First-principles data

According to PET-MAD-S 1.6 (machine-learned potential), the (010) face of monoclinic Rb2AgCl7 (C2/m, No. 12) (10.3 Å thick layer) has a surface energy of 0.14 J/m². At the LAK level, the (010) surface of MgZn2S3 (Imm2) (17.4 Å film) (remark: doubtful: it includes the strain energy of another functional's geometry) shows a surface energy of 0.58 J/m².